DFT results

Within HLE17, IF₃ [Cmc2₁, No. 36] (at 4 gigapascals) is found to have a calculated smallest direct gap of 1.582 eV.